DFT results

* AuBa4 (space group Pm-3m): DFT-r2SCAN number of 5p electrons per barium atom in filled states 6.0, normalized first moment of the occupied Ba 5p projected density of states about EF -14.75 eV, number of 5d electrons per gold atom in filled states 9.8, normalized first moment of the occupied Au 5d projected density of states about EF -4.91 eV